glassy InGaZnO4, In atom (bonded to 5 O; 2.08 Å from the defect) at an O vacancy (charge +2; the missing O was bonded to 2 In and 1 Zn; nearest metals Zn at 2.0 Å, In at 2.1 Å, In at 2.3 Å, Zn at 2.7 Å and Zn at 3.1 Å)
functional: HSE06 on r²SCAN geometries
remark: such values missed their lab check, which had only other elements; a learned potential made the glass; the sign means little, as η is near 1
nuclear quadrupole interaction constant C_Q(¹¹⁵In): 190 MHz